When tetragonal Cs2AlF5 [P4/mmm] is calculated with DFT (PBEsol), the direction-averaged hole mass mh (harmonic mean) is 3.979 m0, the Voigt–Reuss–Hill shear modulus is 15.56 GPa, the Young's modulus (Voigt–Reuss–Hill average) is 39.26 GPa, the single-crystal elastic constant C11 is 48.38 GPa and the single-crystal elastic constant C12 is 5.73 GPa.

We ran DFT (r2SCAN) on tetragonal BaMgAl3 [I-4m2] and found that its computed band gap is 0.00 eV.

When trigonal ordered In0.25Ga0.5Al0.25Sb [P3m1] is calculated with DFT (PBEsol), the Voigt–Reuss–Hill shear modulus is 24.95 GPa, the Young's modulus (Voigt–Reuss–Hill average) is 63.78 GPa, the single-crystal elastic constant C11 is 83.55 GPa, the single-crystal elastic constant C12 is 33.75 GPa, the single-crystal elastic constant C13 is 24.76 GPa and the single-crystal elastic constant C33 is 98.29 GPa.

We ran PET-OMAD-S (machine-learned potential) on Ir4NiSi2 [R-3m] (+4.5% biaxial strain in the (0001) plane) and found that its strain-induced change in total energy is 69.95 meV/atom and its mean in-plane normal stress in the tension-positive convention is 17.44 GPa.

We ran r²SCAN+rVV10 on monoclinic Ni2MnCu [C2/c] (remark: not the ground state; doubtful: it includes the strain energy of another functional's geometry) and found that its NiCu–NiMn mixing energy (Pmmn endmembers as reference) is -213.3 meV/atom.

When Cd2STe [R3m] is calculated with Stillinger-Weber (force field) (remark: without LO-TO splitting), the ω_max(Γ) is 353 1/cm.

We ran B1WC on Ca2SeTe [R-3m] and found that its computed minimum direct band gap is 3.380 eV.

Measurements on unstrained CdSe (sphalerite, F-43m) find a band gap of 1.7 eV (300 K, direct). When zincblende CdSe (uniaxial strain ε = -1% along [110]) is calculated with hybrid DFT (HSE06), the computed band gap is 1.48 eV.

When cubic ScNi4Cd [F-43m] is calculated with WC, the volume per atom is 13.0 Å³/atom.

We ran HISS on PtCoO2 [R-3m] and found that its softest optical mode frequency at q = 0 (negative if unstable) is 174.8 1/cm.

We ran vdW-DF2 on rhombohedral ThOHI [R-3m] and found that its volume per atom is 21.7 Å³/atom.

We ran hybrid DFT (HSE06) on tetragonal Hf3Rh2Cu [P4/mmm] and found that its density of electronic states g(E) within roughly 0.2 eV on either side of the Fermi level is 0.542 states/eV per atom.

When zincblende BeSe [F-43m] (+0.5% (001) biaxial strain) is calculated with r²SCAN+rVV10, the volume per atom is 17.2 Å³/atom.

We ran DFT (r2SCAN) on cubic SrSnCl6 [Fm-3m] and found that its formation energy from the elements is -1.66 eV/atom.

When MoIr (Pmma) is measured, the band gap is 0 eV (a metal, no gap). When MoIr [Amm2] is calculated with WC, the computed band gap is 0.00 eV.

When tetragonal Ga3BP4 [P-4m2] is calculated with DFT (PBEsol), the volume per atom is 17.7 Å³/atom.